First-principles data

r2SCAN-D4//ωB97X-D3(BJ) run on gaseous SnF3, name: tin trifluoride (remark: not checked against measurements) finished: vertical ionization energy = 11.12 eV, adiabatic ionization energy = 10.21 eV, vertical electron affinity = 3.33 eV, adiabatic electron affinity = 3.97 eV, anion vertical detachment energy = 4.35 eV
optB88-vdW//r2SCAN+rVV10 run on bare W(110), reaction AlMe2(OiPr) → AlC4H10O* + CH3* (AlMe2(OiPr) = isopropoxodimethylaluminium) at a full inhibitor layer of (dimethylamino)trimethylsilane (bound by SiMe3(NMe2) → SiC5H14N* + ½ H2; 2.0 per nm²), 1.48 nm² cell (remark: not checked against measurements; other bonds change too) finished: reaction energy (from the separated reactants to the adsorbed products) = -1.32 eV
r2SCAN-D4//ωB97X-D3(BJ) run on the gas-phase dissociative electron attachment e⁻ + AlMe(NiPr2) → Al(NiPr2) + CH3⁻ (remark: not checked against measurements) finished: thermochemical threshold energy at 0 K = 1.87 eV
DFT-HSE06 run on α-quartz SiO2 [P3221], F on O's site next to a vacancy of O, in its lowest form at each charge (remark: the supercell may bias an open shell's anisotropy; its two charges lie on unlike sites or axes; not checked against measurements) finished: transition level above the valence band top at a hydrostatic volume change of -1.5% (0/-1) = 5.430 eV, transition level above the valence band top at a hydrostatic volume change of +1.5% (0/-1) = 5.533 eV, transition level above the valence band top at -2% biaxial strain in the (001) plane (0/-1) = 5.397 eV, transition level above the valence band top at +2% biaxial strain in the (001) plane (0/-1) = 5.634 eV, transition level above the valence band top at -1% strain under uniaxial stress along [100] in the most favourable orientation (0/-1) = 5.460 eV, transition level above the valence band top at +1% strain under uniaxial stress along [100] in the most favourable orientation (0/-1) = 5.495 eV
rev-vdW-DF2 on r2SCAN+rVV10 geometries run on K/h-BN free-standing monolayer with a pentagon-heptagon grain boundary, tilt angle 21.8°, homoelemental N-N bonds (one K atom) (remark: the same calculation in r2SCAN+rVV10 missed its lab check) finished: binding energy (at its deepest site, against the free atom, positive if bound) = 0.24 eV, energy relative to the free atom (at the transition state for passing through) = 6.89 eV, energy relative to an adatom on the pristine sheet (at its deepest site) = -0.02 eV, energy relative to an adatom on the pristine sheet (at the transition state for passing through) = 7.10 eV
r2SCAN+rVV10 run on single Ir adatom at an Al-substituted A-type step of Ir(111), with every second edge atom replaced by Al (remark: this method missed its lab check on metal adatoms; the adatom is metastable, as it's lower once it enters or rearranges the surface; the added element's arrangement is assumed) finished: adsorption energy at the step's foot, from the free atom (negative if bound) = -7.165 eV
ωB97X-D3(BJ) run on gaseous AlMe2(NMe3)⁻, singlet, anion of: dimethyl(trimethylamine)aluminium finished: zero-point energy = 5.220 eV
RPBE run on Mo5Si3 [I4/mcm] (remark: not checked against measurements) finished: Schottky defect formation energy per formula unit (defects far apart) = 8.96 eV, antisite pair formation energy (defects far apart) = 2.59 eV, Mo Frenkel pair formation energy (defects far apart) = 6.73 eV, Si Frenkel pair formation energy (defects far apart) = 6.01 eV
RPBE//rev-vdW-DF2 run on splitting of chemisorbed SiI3OH into adsorbed SiI2OH and an iodine adatom on Si-terminated WSi2(112) with the tetragonal structure (remark: not checked against measurements) finished: reaction energy (each species adsorbed separately) = -1.37 eV
LAK on r2SCAN geometries run on amorphous In-Ga-Zn oxide (In:Ga:Zn = 1:4:1), Zn atom (neighbours O at 1.91, 1.95, 1.95 and 1.99 Å; nearest metal Zn at 2.86 Å; 6.14 Å from the defect) at an O vacancy holding one H (charge 0; as H on metal; the missing O was bonded to 2 Ga; nearest metals Ga at 1.8 Å, Ga at 2.5 Å, Zn at 2.7 Å, Ga at 2.8 Å and Zn at 3.0 Å) (remark: a learned potential made the glass; this form is never the stable one in HSE06) finished: net s spin on the atom (in its PAW sphere) = 0.002 electrons, net p spin on the atom (in its PAW sphere) = 0.002 electrons, net d spin on the atom (in its PAW sphere) = 0.002 electrons
B3LYP-D4/C-PCM run on fifth transition state in the aqueous cleavage of the Si-N bond of Si(NH2)F2-N(SiH3)2 (a cluster model of silicon nitride) by HF with H3O⁺, 3 further explicit waters, etchant at 1 mol/L, its parts already together, associative path; at this point: Si-N breaks finished: Si-N distance (bond to the leaving group) = 2.736 Å, magnitude of the imaginary frequency = 81 cm-1
PBEsol ΔSCF on r2SCAN+rVV10 geometries run on amorphous Si3N4 slab terminated by NH2 (4.3 nm⁻²) and NH (4.3 nm⁻²), F atom (bonded to Si of the surface) of reacted NF3 (split into N2 (with N from the slab, with no bond to the surface), 2 × F (on Si) and HF (with H from the slab, with no bond to the surface)), 0.86 nm⁻² coverage (remark: its lab check passed, but had no case like this; one small patch, and a learned potential made the glass; the surface is metastable, as it has a lower form; other products may be lower) finished: core-level F 1s binding energy (from the vacuum level of the adsorbate-free surface, calibrated to one measured line) = 689.95 eV